RbTiF4 in Pmma
functional: r²SCAN+rVV10
energy of formation: -3.54 eV/atom

NbBr₃Cl in Cc, treated as non-magnetic
functional: r²SCAN+D4
energy of formation: -1.16 eV/atom

Cs₃FeS₃ (cesium iron sulfide) in P6̄2m
functional: r²SCAN
theoretical band gap: 0.95 eV

LiFeO₂ (lithium iron oxide) in P4̄m2
functional: PBE
volume: 11.0 Å³/atom